Calculated properties

tetragonal NbRh3Al2 (#123) / GGA-PBEsol / formation energy -0.90 eV per atom
rhombohedral MgTiN2 (#166), +3% biaxial strain in the (0001) plane / revM06 / calculated Eg 3.19 eV
hexagonal KInO2 (#194) / HSE06 / B0 99 GPa
Ni3Al2Bi (P-6m2) / revTPSS (remark: doubtful: it includes the strain energy of another functional's geometry) / formation energy -0.22 eV per atom
Mn3FeNi2 (P4/mmm), -1.5% biaxial strain in the (110) plane / MEAM (force field) (remark: without LO-TO splitting) / highest optical phonon frequency at Γ 323 cm-1
cubic ScCu4Sn (#216) / HSE06 / cell volume per atom 15.0 Å^3/atom
cubic MgTiNi2 (#225) / GGA-PBEsol / cell volume per atom 13.2 Å^3/atom
cubic Cs2HgSe (#225) / WC (remark: doubtful) / hole effective mass (harmonic mean over directions) 1.020 mₑ
orthorhombic AgAu (#51) / EAM (force field) / frequency of the lowest Γ-point optical mode (negative values denote imaginary frequencies) 50.96 cm-1
trigonal RaCd2Sb2 (#164), at 6 GPa / r²SCAN (remark: without LO-TO splitting) / highest optical phonon frequency at Γ 161 cm-1
tetragonal In3Ga2Al2P7 (#119) / DD-PBE0+SOC / calculated Eg 1.91 eV
BaPbI (R-3m), +1% uniaxial strain along [11-20] / rVV10 / frequency of the lowest Γ-point optical mode (negative values denote imaginary frequencies) 38.05 cm-1
hexagonal Ti5Nb (#189) / PET-OMAD-S (machine-learned potential) (remark: doubtful: the cell is unstable against strain in DFT) / GH 43.89 GPa / VRH-averaged elastic modulus E 117.0 GPa / elastic modulus C11 177.9 GPa / elastic modulus C12 81.86 GPa / elastic modulus C13 82.38 GPa / elastic modulus C33 200.4 GPa
BaMgPH (P3m1) / PET-OMat-S (machine-learned potential) / frequency of the lowest Γ-point optical mode (negative values denote imaginary frequencies) 115.5 cm-1
trigonal La3In2Ga (#164), -1.5% uniaxial strain along [11-20] / HSE06 / N(E) within ~0.2 eV of EF 0.338 states/eV per atom / energy difference ΔE with respect to the unstrained lattice 1.457 meV/atom / uniaxial stress σ (positive in tension) -1.081 GPa
monoclinic FrBrCl (#12) / HSE06 / calculated Eg 3.36 eV